Calculated properties

With DFT-r2SCAN, we obtain for Au₂LaSi₂ (space group I4/mmm, No. 139) a bare Drude plasma energy of 4.88 eV, an energy of the lowest-lying plasmon of 13.89 eV, a solar absorptance of an opaque sample of 45 %, a T_vis of a 10 nm film of 21 %, a hyperbolic spectral bandwidth Δ(ħω) of 0.00 eV and a mean ε2 over 800–2500 nm (interband only, no Drude term) of 22.
Calculations on Zn₃Ir₂Mg₂ (space group C2/m, No. 12) with DFT-r2SCAN yield a bare Drude plasma energy of 4.28 eV, a minimum Drude plasma frequency over polarization directions of 3.85 eV, an energy of the lowest-lying plasmon of 14.22 eV, a solar absorptance of an opaque sample of 46 %, a T_vis of a 10 nm film of 24 % and a hyperbolic spectral bandwidth Δ(ħω) of 0.00 eV.
With DFT-r2SCAN, we obtain for Ti2PtAuAl2 (space group P-6m2) a bare Drude plasma energy of 3.92 eV, a minimum Drude plasma frequency over polarization directions of 3.40 eV, an energy of the lowest-lying plasmon of 15.86 eV, a negative of the ratio of the real to the imaginary part of the permittivity at 633 nm of 0.00, a solar absorptance of an opaque sample of 45 % and a T_vis of a 10 nm film of 26 %.
Calculations on ErTi2Ga4 (space group I4/mmm) with DFT-r2SCAN yield a bare Drude plasma energy of 2.80 eV, a minimum Drude plasma frequency over polarization directions of 2.59 eV, an energy of the lowest-lying plasmon of 15.37 eV, a solar absorptance of an opaque sample of 47 %, a T_vis of a 10 nm film of 23 % and a hyperbolic spectral bandwidth Δ(ħω) of 0.00 eV.
Calculations on In₂Cu₉Hf (space group R-3m, No. 166) with DFT-r2SCAN yield a bare Drude plasma energy of 4.40 eV, a minimum Drude plasma frequency over polarization directions of 4.17 eV, an energy of the lowest-lying plasmon of 12.81 eV, a negative of the ratio of the real to the imaginary part of the permittivity at 633 nm of 0.74, a solar absorptance of an opaque sample of 29 % and a T_vis of a 10 nm film of 24 %.
Calculations on InNi₁₂Sb₃ (space group P4/mmm, No. 123) with DFT-r2SCAN yield a bare Drude plasma energy of 2.74 eV, a minimum Drude plasma frequency over polarization directions of 2.23 eV, an energy of the lowest-lying plasmon of 16.54 eV, a negative of the ratio of the real to the imaginary part of the permittivity at 633 nm of 0.60, a solar absorptance of an opaque sample of 38 % and a T_vis of a 10 nm film of 28 %.
Calculations on La₃CBi (space group Pm-3m, No. 221) with r²SCAN+rVV10 yield a bare Drude plasma energy of 4.19 eV, an energy of the lowest-lying plasmon of 7.72 eV, a solar absorptance of an opaque sample of 53 %, a T_vis of a 10 nm film of 55 % and a mean ε2 over 800–2500 nm (interband only, no Drude term) of 20.
Calculations on Sn₂Cu₂La (space group C2/m, No. 12) with DFT-r2SCAN yield a bare Drude plasma energy of 4.62 eV, a minimum Drude plasma frequency over polarization directions of 3.97 eV, an energy of the lowest-lying plasmon of 13.00 eV, a solar absorptance of an opaque sample of 45 %, a T_vis of a 10 nm film of 23 % and a hyperbolic spectral bandwidth Δ(ħω) of 0.00 eV.
With DFT-r2SCAN, we obtain for PdCoSc₂ (space group Fm-3m, No. 225) a bare Drude plasma energy of 4.30 eV, an energy of the lowest-lying plasmon of 11.75 eV, a negative of the ratio of the real to the imaginary part of the permittivity at 633 nm of 0.32, a solar absorptance of an opaque sample of 44 %, a T_vis of a 10 nm film of 37 % and a mean ε2 over 800–2500 nm (interband only, no Drude term) of 27.
Calculations on Ga₄Ni₅Ca₂ (space group Fmmm, No. 69) with DFT-r2SCAN yield a bare Drude plasma energy of 3.53 eV, a minimum Drude plasma frequency over polarization directions of 2.37 eV, an energy of the lowest-lying plasmon of 13.58 eV, a negative of the ratio of the real to the imaginary part of the permittivity at 633 nm of 0.47, a solar absorptance of an opaque sample of 40 % and a T_vis of a 10 nm film of 39 %.
Calculations on Cu₂Pd₃Ca₃ (space group Cmcm, No. 63) with DFT-r2SCAN yield a bare Drude plasma energy of 3.60 eV, a minimum Drude plasma frequency over polarization directions of 3.20 eV, an energy of the lowest-lying plasmon of 7.87 eV, a negative of the ratio of the real to the imaginary part of the permittivity at 633 nm of 0.35, a solar absorptance of an opaque sample of 42 % and a T_vis of a 10 nm film of 39 %.
With DFT-r2SCAN, we obtain for YZn4 (space group I4/mmm) a bare Drude plasma energy of 6.54 eV, a minimum Drude plasma frequency over polarization directions of 6.47 eV, an energy of the lowest-lying plasmon of 13.03 eV, a negative of the ratio of the real to the imaginary part of the permittivity at 633 nm of 1.0, a solar absorptance of an opaque sample of 32 % and a T_vis of a 10 nm film of 46 %.
Calculations on Cu₆RhMg₁₂ (space group Im-3, No. 204) with DFT-r2SCAN yield a bare Drude plasma energy of 5.24 eV, an energy of the lowest-lying plasmon of 11.08 eV, a negative of the ratio of the real to the imaginary part of the permittivity at 633 nm of 1.4, a solar absorptance of an opaque sample of 22 %, a T_vis of a 10 nm film of 24 % and a mean ε2 over 800–2500 nm (interband only, no Drude term) of 58.
Calculations on Y₃N₂S (space group P6₃/mmc, No. 194) with DFT-r2SCAN yield a bare Drude plasma energy of 3.57 eV, a minimum Drude plasma frequency over polarization directions of 0.93 eV, an energy of the lowest-lying plasmon of 14.60 eV, an interband threshold energy E_ib of 0.86 eV, a negative of the ratio of the real to the imaginary part of the permittivity at 633 nm of 0.42 and a solar absorptance of an opaque sample of 59 %.
Calculations on CaNiAs2 (space group Cmcm) with DFT-r2SCAN yield a bare Drude plasma energy of 4.47 eV, a minimum Drude plasma frequency over polarization directions of 2.61 eV, an energy of the lowest-lying plasmon of 16.29 eV, a negative of the ratio of the real to the imaginary part of the permittivity at 633 nm of 0.16, a solar absorptance of an opaque sample of 44 % and a T_vis of a 10 nm film of 39 %.
With DFT-r2SCAN, we obtain for Al₂RhTa (space group P4/mmm, No. 123) a bare Drude plasma energy of 4.69 eV, a minimum Drude plasma frequency over polarization directions of 4.51 eV, an energy of the lowest-lying plasmon of 19.20 eV, a solar absorptance of an opaque sample of 42 %, a T_vis of a 10 nm film of 21 % and a hyperbolic spectral bandwidth Δ(ħω) of 0.00 eV.